Computed values

formula; space group; case; functional; remark; result
Cs adatom on free-standing graphene with a tetravacancy (one C and its three nearest neighbours removed); -; -; HSE06+rVV10 on r²SCAN+rVV10 geometries; the same calculation in r2SCAN+rVV10 missed its lab check; "Eb at the lowest-energy site, relative to the free atom (positive = bound) 3.30 eV; transition-state energy relative to the isolated atom, for passage through the sheet 3.45 eV; energy of the lowest-energy site referenced to the adatom on the pristine sheet -1.65 eV; transition-state energy of through-layer migration, adatom on the pristine layer as reference 5.10 eV"
one Zr atom on free-standing 1L 1H-MoS2 with a 21.8°-misoriented 5-7 tilt boundary with S-S bonds; -; -; HSE06+rVV10 on r²SCAN+rVV10 geometries; the same calculation in r2SCAN+rVV10 missed its lab check; "Eb at the lowest-energy site, relative to the free atom (positive = bound) 8.84 eV; transition-state energy relative to the isolated atom, for passage through the sheet -6.83 eV; energy of the lowest-energy site referenced to the adatom on the pristine sheet -5.71 eV; transition-state energy of through-layer migration, adatom on the pristine layer as reference -3.70 eV"
Cu; #225; Mg_Cu-N_i pair, separated by 2.00 Å, 4 host atoms adjacent to both, 5 Cu around N, 108-site supercell; PBEsol on rescaled r²SCAN geometries; not checked against measurements; binding energy (positive for attraction) 0.339 eV
single Mn atom on free-standing graphene with a V_C monovacancy, 2% biaxial tensile strain; -; -; r²SCAN+rVV10; this method missed its lab check; "Eb at the lowest-energy site, relative to the free atom (positive = bound) 6.38 eV; transition-state energy relative to the isolated atom, for passage through the sheet -4.26 eV; formation energy at the most stable site, referenced to bulk Mn -2.93 eV; E_f of the penetration transition state (μ_Mn = bulk Mn) -0.80 eV"
Ir; #225; C-O pair, with C interstitial and O substituting off-center for Ir,, 108-site supercell, C–O distance 2.68 Å, no shared host neighbors, C coordinated by 5 Ir and O by 3 Ir; RPBE on rescaled r²SCAN geometries; "not checked against measurements; may include binding to the vacancy beside O; the interaction reaches far, so further shells and periodic images may matter"; binding energy (positive for attraction) 1.004 eV
single Ru atom on free-standing monolayer 1H-WSe2 with a single W vacancy; -; -; RPBE on r²SCAN+rVV10 geometries; the same calculation in r2SCAN+rVV10 missed its lab check; "Eb at the lowest-energy site, relative to the free atom (positive = bound) 9.14 eV; energy of the lowest-energy site referenced to the adatom on the pristine sheet -7.54 eV"
single Pt atom on suspended single-layer 1H-MoS2 with one V_S in the top face; -; -; RPBE on r²SCAN+rVV10 geometries; the same calculation in r2SCAN+rVV10 missed its lab check; "Eb at the lowest-energy site, relative to the free atom (positive = bound) 4.52 eV; transition-state energy relative to the isolated atom, for passage through the sheet 1.36 eV; energy of the lowest-energy site referenced to the adatom on the pristine sheet -2.38 eV; transition-state energy of through-layer migration, adatom on the pristine layer as reference 3.50 eV"
single Bi atom on freestanding pristine monolayer 1H-MoS2; -; -; rev-vdW-DF2 on r²SCAN+rVV10 geometries; the same calculation in r2SCAN+rVV10 missed its lab check; "Eb at the lowest-energy site, relative to the free atom (positive = bound) 0.40 eV; transition-state energy relative to the isolated atom, for passage through the sheet 6.78 eV"
isolated Fe atom on substrate-free 1T-PtS2 single layer with a cross-layer S vacancy pair on nearest-neighbour top and bottom sites; -; -; RPBE on r²SCAN+rVV10 geometries; "the same calculation in r2SCAN+rVV10 missed its lab check; the empty opening is metastable; a lower state that displaces an atom of the sheet isn't counted"; "Eb at the lowest-energy site, relative to the free atom (positive = bound) 3.45 eV; energy of the lowest-energy site referenced to the adatom on the pristine sheet -1.79 eV"
single Zn atom on freestanding monolayer h-BN with one N vacancy; -; -; HSE06+rVV10 on r²SCAN+rVV10 geometries; the same calculation in r2SCAN+rVV10 missed its lab check; "Eb at the lowest-energy site, relative to the free atom (positive = bound) 0.49 eV; transition-state energy relative to the isolated atom, for passage through the sheet 3.24 eV; energy of the lowest-energy site referenced to the adatom on the pristine sheet -0.35 eV; transition-state energy of through-layer migration, adatom on the pristine layer as reference 3.38 eV"
lone chromium (Cr) atom on free-standing monolayer h-BN with an isolated B vacancy, lattice stretched 2% in both in-plane directions; -; -; RPBE on r²SCAN+rVV10 geometries; the same calculation in r2SCAN+rVV10 missed its lab check; "Eb at the lowest-energy site, relative to the free atom (positive = bound) 8.62 eV; transition-state energy relative to the isolated atom, for passage through the sheet -7.37 eV"
one Ru atom on free-standing monolayer 1H-MoTe2 with one Mo vacancy; -; -; rev-vdW-DF2 on r²SCAN+rVV10 geometries; the same calculation in r2SCAN+rVV10 missed its lab check; "Eb at the lowest-energy site, relative to the free atom (positive = bound) 9.76 eV; energy of the lowest-energy site referenced to the adatom on the pristine sheet -6.75 eV"
isolated Sr atom on a suspended pristine 1T-PtSe2 monolayer; -; -; rev-vdW-DF2 on r²SCAN+rVV10 geometries; the same calculation in r2SCAN+rVV10 missed its lab check; Eb at the lowest-energy site, relative to the free atom (positive = bound) 2.24 eV
one Li atom on free-standing monolayer 1H-MoSe2 with one Mo vacancy; -; -; HSE06+rVV10 on r²SCAN+rVV10 geometries; the same calculation in r2SCAN+rVV10 missed its lab check; "Eb at the lowest-energy site, relative to the free atom (positive = bound) 4.09 eV; energy of the lowest-energy site referenced to the adatom on the pristine sheet -2.46 eV"
Ca adatom on a free-standing h-BN monolayer with a 21.8° 5-7 grain boundary with B-B bonds; -; -; rev-vdW-DF2 on r²SCAN+rVV10 geometries; the same calculation in r2SCAN+rVV10 missed its lab check; "Eb at the lowest-energy site, relative to the free atom (positive = bound) 0.50 eV; transition-state energy relative to the isolated atom, for passage through the sheet 4.56 eV; energy of the lowest-energy site referenced to the adatom on the pristine sheet -0.30 eV; transition-state energy of through-layer migration, adatom on the pristine layer as reference 4.77 eV"
lone silver (Ag) atom on free-standing monolayer h-BN with an isolated B vacancy, lattice stretched 4% in both in-plane directions; -; -; HSE06+rVV10 on r²SCAN+rVV10 geometries; the same calculation in r2SCAN+rVV10 missed its lab check; "Eb at the lowest-energy site, relative to the free atom (positive = bound) 3.79 eV; transition-state energy relative to the isolated atom, for passage through the sheet -2.63 eV; energy of the lowest-energy site referenced to the adatom on the pristine sheet -3.60 eV; transition-state energy of through-layer migration, adatom on the pristine layer as reference -2.43 eV"
Al; #225; interstitial N paired with F sitting off-centre in the Al vacancy, 108-site supercell, F–N distance 3.16 Å, no shared host neighbors, F coordinated by 3 Al and N by 3 Al; r2SCAN; "not checked against measurements; may include binding to the vacancy beside F; the interaction reaches far, so further shells and periodic images may matter"; binding energy (positive for attraction) -0.601 eV
single O atom on a pristine freestanding 1H-MoS2 monolayer; -; -; rev-vdW-DF2 on r²SCAN+rVV10 geometries; barely checked against measurements; "binding energy Eb at the lowest-energy site (with respect to the isolated atom, positive for binding) 3.62 eV; energy relative to ½ O2 (at its deepest site) -0.56 eV"
single Pb atom on freestanding pristine monolayer 1H-WSe2; -; -; rev-vdW-DF2 on r²SCAN+rVV10 geometries; the same calculation in r2SCAN+rVV10 missed its lab check; "Eb at the lowest-energy site, relative to the free atom (positive = bound) 0.94 eV; transition-state energy relative to the isolated atom, for passage through the sheet 5.28 eV"
one Re atom on free-standing pristine monolayer 1H-MoSe2; -; -; RPBE on r²SCAN+rVV10 geometries; "the same calculation in r2SCAN+rVV10 missed its lab check; a second code binds it more weakly"; "Eb at the lowest-energy site, relative to the free atom (positive = bound) 1.41 eV; transition-state energy relative to the isolated atom, for passage through the sheet -0.51 eV"
one Ga atom on free-standing monolayer 1H-WSe2 with one W vacancy; -; -; RPBE on r²SCAN+rVV10 geometries; the same calculation in r2SCAN+rVV10 missed its lab check; "Eb at the lowest-energy site, relative to the free atom (positive = bound) 3.59 eV; energy of the lowest-energy site referenced to the adatom on the pristine sheet -3.40 eV"
isolated Cd atom on a suspended pristine 1T-PtSe2 monolayer; -; -; HSE06+rVV10 on r²SCAN+rVV10 geometries; "the same calculation in r2SCAN+rVV10 missed its lab check; may not be converged"; "Eb at the lowest-energy site, relative to the free atom (positive = bound) 0.26 eV; transition-state energy relative to the isolated atom, for passage through the sheet 2.13 eV"
single Li atom on freestanding GaS monolayer with one S vacancy in the top S layer; -; -; r²SCAN+rVV10; "this method missed its lab check; a site away from the opening is lower"; "Eb at the lowest-energy site, relative to the free atom (positive = bound) 2.27 eV; formation energy at the most stable site, referenced to bulk Li -0.65 eV; energy of the lowest-energy site referenced to the adatom on the pristine sheet -1.08 eV"
single Li atom on freestanding InSe monolayer with one Se vacancy in the top Se layer; -; -; RPBE on r²SCAN+rVV10 geometries; the same calculation in r2SCAN+rVV10 missed its lab check; "Eb at the lowest-energy site, relative to the free atom (positive = bound) 2.08 eV; transition-state energy relative to the isolated atom, for passage through the sheet -0.87 eV; energy of the lowest-energy site referenced to the adatom on the pristine sheet -0.64 eV; transition-state energy of through-layer migration, adatom on the pristine layer as reference 0.56 eV"
single Re adatom on free-standing pristine graphene; -; -; r²SCAN+rVV10; "this method missed its lab check; a second code binds it more weakly"; "Eb at the lowest-energy site, relative to the free atom (positive = bound) 0.16 eV; transition-state energy relative to the isolated atom, for passage through the sheet 5.54 eV"
single Co atom on free-standing monolayer 1H-WSe2 with a single W vacancy; -; -; HSE06+rVV10 on r²SCAN+rVV10 geometries; the same calculation in r2SCAN+rVV10 missed its lab check; "Eb at the lowest-energy site, relative to the free atom (positive = bound) 6.47 eV; energy of the lowest-energy site referenced to the adatom on the pristine sheet -5.68 eV"
Ru; #194; N_i–N_i defect pair, separated by 3.54 Å, 1 host atom adjacent to both, 6 Ru around each N, 96-site supercell; PBEsol on rescaled r²SCAN geometries; not checked against measurements; binding energy (positive for attraction) -0.132 eV
isolated Cu atom on a suspended pristine 1T-SnS2 monolayer; -; -; HSE06+rVV10 on r²SCAN+rVV10 geometries; the same calculation in r2SCAN+rVV10 missed its lab check; "Eb at the lowest-energy site, relative to the free atom (positive = bound) 2.54 eV; transition-state energy relative to the isolated atom, for passage through the sheet -0.44 eV"
one Ti atom on free-standing monolayer h-BN with a four-atom hole (one B and its three neighbours); -; -; RPBE on r²SCAN+rVV10 geometries; the same calculation in r2SCAN+rVV10 missed its lab check; "Eb at the lowest-energy site, relative to the free atom (positive = bound) 2.46 eV; energy of the lowest-energy site referenced to the adatom on the pristine sheet -2.09 eV"
single Cu atom on a pristine 2D InSe sheet, one monolayer thick and freestanding; -; -; r²SCAN+rVV10; this method missed its lab check; "Eb at the lowest-energy site, relative to the free atom (positive = bound) 2.13 eV; formation energy at the most stable site, referenced to bulk Cu 2.00 eV"
one Y atom on free-standing monolayer h-BN with a six-atom hole (one ring); -; -; HSE06+rVV10 on r²SCAN+rVV10 geometries; the same calculation in r2SCAN+rVV10 missed its lab check; "Eb at the lowest-energy site, relative to the free atom (positive = bound) 8.31 eV; energy of the lowest-energy site referenced to the adatom on the pristine sheet -7.79 eV"
Bi adatom on a free-standing h-BN monolayer with a 21.8° 5-7 grain boundary with N-N bonds; -; -; HSE06+rVV10 on r²SCAN+rVV10 geometries; the same calculation in r2SCAN+rVV10 missed its lab check; "Eb at the lowest-energy site, relative to the free atom (positive = bound) 0.23 eV; transition-state energy relative to the isolated atom, for passage through the sheet 5.36 eV; energy of the lowest-energy site referenced to the adatom on the pristine sheet -0.05 eV; transition-state energy of through-layer migration, adatom on the pristine layer as reference 5.54 eV"